Computed values

| Formula | Case | Functional | Remark | log10 of the net turnover frequency in s⁻¹ at 250 °C, neglecting competing reactions | log10 of the net turnover frequency in s⁻¹ at 400 °C, neglecting competing reactions | log10 of the net turnover frequency in s⁻¹ at 550 °C, neglecting competing reactions |
|---|---|---|---|---|---|---|
| amorphous SiO2 with 4.1 OH/nm² | reaction O-H* + MoO2Br2 → O-MoO2Br* + HBr at a full inhibitor layer of bis(dimethylamino)dimethylsilane (bound by SiMe2(NMe2)2 + H* → SiC4H12N* + C2H7N; 2.1 per nm²), at a gas pressure of 10 Pa, in a 1.45 nm² simulation cell | transition-state theory on rev-vdW-DF2//r2SCAN+rVV10 | not checked against measurements; an unconfirmed saddle; one patch of a glass that a learned potential made; the slab has a lower form; with estimated vibrations | -3.0 | -2.6 | -2.3 |